First-principles data

r2SCAN+rVV10 predicts that lithium- and phosphorus-codoped wurtzite GaN, with 8.33% and 8.33% of cation sites occupied, respectively (stress-free, one quasi-random Ga40Li4P4N48 cell) has a mean Born effective charge of N (perpendicular to c) of -2.61 e and a mean Born effective charge of N (along c) of -2.69 e.